formula & case & method & remark & result \\
\hline
amorphous SiO$_2$ surface bearing 4.1 OH groups per nm² & reaction [C4H9O3P]H* + HfCl4 → [C4H9O3P]HfCl3* + HCl at a full inhibitor layer of butylphosphonic acid (bound by BuPO3H2 + OH* → PC4H10O3* + H2O; 3.4 per nm²), less one molecule per cell,, surface cell area 1.45 nm² & optB88-vdW//r²SCAN+rVV10 & not checked against measurements; one patch of a glass that a learned potential made; the separated products may be too high; the slab has a lower form & overall reaction energy, separated reactants to separated products -1.22 eV \\
splitting of chemisorbed AlF$_3$ into adsorbed AlF$_2$ and a fluorine adatom on Al-terminated RuAl(100) & - & RPBE//rev-vdW-DF2 & this method puts whole depositions too far uphill & reaction energy E$_{rxn}$, non-interacting separate adsorbates 0.63 eV \\
amorphous HfO$_2$ surface bearing 6.7 OH groups per nm² & reaction [C2H5O]* + HfCl4 → Cl* + [C2H5O]HfCl3 at a full inhibitor layer of ethanol (bound by EtOH + OH* → C2H5O* + H2O; 5.9 per nm²), less one molecule per cell,, surface cell area 1.19 nm² & ωB97M-V//r²SCAN+rVV10 & not checked against measurements; one patch of a glass that a learned potential made; the separated products may be too high & overall reaction energy, separated reactants to separated products -0.47 eV \\
Ir(111) with 1.0 Cl/nm² on the terrace & etch step *Ir + *Cl → IrCl(g) (the Ir is an adatom, and takes Cl from the terrace), 1.02 nm² supercell & rev-vdW-DF2//r²SCAN+rVV10 & not checked against measurements; its electronic state is in doubt & reaction energy excluding product desorption -0.41 eV; energy change to the adsorbed product in its lowest-energy binding mode found -1.07 eV \\
loss of one H atom from adsorbed CH$_2$CHC(O)CHC to the Ru(0001) surface, leaving CHCHC(O)CHC* and H* & - & optB88-vdW//rev-vdW-DF2 & not checked against measurements & reaction energy E$_{rxn}$, non-interacting separate adsorbates -0.10 eV \\
the reaction Mo(CH2CHCH2)* → Mo* + CH2CHCH2* on Mo(111) & - & RPBE//rev-vdW-DF2 & this method puts whole depositions too far uphill & reaction energy E$_{rxn}$, non-interacting separate adsorbates 0.40 eV \\
the reaction Al(CH3CH(CH2)CH3)2(iPr-amd)* → Al(CH3CH(CH2)CH3)(iPr-amd)* + CH3CH(CH2)CH3* on Al/Ni-terminated NiAl(110) & iPr-amd: N,N'-diisopropylacetamidinate & RPBE//rev-vdW-DF2 & this method puts whole depositions too far uphill & reaction energy E$_{rxn}$, non-interacting separate adsorbates 0.39 eV \\
otherwise clean Ge(001)-2×1, with one C atom as the first atom's partner in its dimer & reaction H* + H* → H2(g) (recombinative desorption) at neighbouring atoms of two dimers in one row (Ge-H and Ge-H), 2.56 nm² cell & r²SCAN+rVV10 & not checked against measurements; a structure isn't fully relaxed; its electronic state is in doubt & surface reaction energy excluding product desorption 1.24 eV \\
clean (110) facet of W & reaction MoO2Cl2 → MoO2Cl* + Cl* at a full inhibitor layer of acetylacetone (enol) (bound by Hacac → C5H7O2* + ½ H2; 2.7 per nm²), surface cell area 1.48 nm² & rev-vdW-DF2//r²SCAN+rVV10 & not checked against measurements & reaction energy with the products still adsorbed, referenced to the separated reactants -2.08 eV \\
clean (0001) facet of α-Al$_2$O$_3$ & etch step *OH + *OH → *O + H2O(g) (H2O forming from OH and a neighbouring OH; once the site has reacted with 2 HCl), 1.37 nm² supercell & HSE06-D3(BJ)//r²SCAN+rVV10 & not checked against measurements; the initial surface may have a lower form & E$_{rxn}$ to the isolated products 2.81 eV; reaction energy excluding product desorption 1.47 eV \\
dissociation of adsorbed COOH into adsorbed CO$_2$ and H on the Al/Ir-terminated IrAl(110) surface & - & RPBE//rev-vdW-DF2 & not checked against measurements & reaction energy E$_{rxn}$, non-interacting separate adsorbates 0.23 eV \\
BPSG with an atomic ratio B:P:Si = 3:2:14 (modeled as Si$_{28}$B$_6$P$_4$O$_{75}$) & reaction Si-O + HF → Si-F + H-O of one molecule with one Si-O bond, for one representative 1.61 Å Si–O bond, attacked Si coordinated by 4 O, leaving O by 2 Si, Si–O–Si angle 150° & rev-vdW-DF2 on r²SCAN+rVV10 geometries & the same calculation in r2SCAN+rVV10 missed its lab check on reaction energies; the glass is a bond-switching model & ΔE$_{rxn}$ (vs. free molecule + empty glass, negative = favourable) 0.20 eV \\
hydrogenated silicon nitride glass (SiN:H, H atomic fraction 20%) represented by Si$_{44}$N$_{62}$H$_{26}$ & reaction Si-N + CH3OH → Si-OCH3 + H-N of one molecule with one Si-N bond, mean from a sample of 3 typical bonds & r²SCAN+rVV10 & this method missed its lab check on reaction energies; the glass is a bond-switching model; many such bonds gave no path; at some sites the attacked bond doesn't fully break; at some sites it includes a lasting rearrangement of the glass & ΔE$_{rxn}$ (vs. free molecule + empty glass, negative = favourable) 2.08 eV \\
bare C54 TiSi$_2$(001) surface & reaction Hf(NMe2)4 → Hf(NMe2)3* + NMe2* (Hf(NMe2)4 = tetrakis(dimethylamido)hafnium) at a full inhibitor layer of trimethoxy(propyl)silane (bound by Si(nPr)(OMe)3 → SiC5H13O2* + CH3O*; 1.3 per nm²), surface cell area 1.57 nm² & r²SCAN+rVV10 & not checked against measurements; the slab has a lower form & reaction energy with the products still adsorbed, referenced to the separated reactants -0.29 eV \\
otherwise clean 2×1-reconstructed Si(001) with one Ge atom at the closest like top site that shares no bond with the site & reaction H* + H* → H2(g) (recombinative desorption) at neighbouring atoms of two dimers in one row (Si-H and Si-H), 2.36 nm² supercell & rev-vdW-DF2//r²SCAN+rVV10 & not checked against measurements; a bare dimer is flat rather than buckled in some state & energy of reaction to the separated products 1.49 eV; surface reaction energy excluding product desorption 1.95 eV \\
C$_2$H$_5$* dissociation to CH$_3$CH* and H* on the Mo/N termination of β-Mo$_2$N(001) & - & rev-vdW-DF2 & not checked against measurements & reaction energy E$_{rxn}$, non-interacting separate adsorbates -0.14 eV \\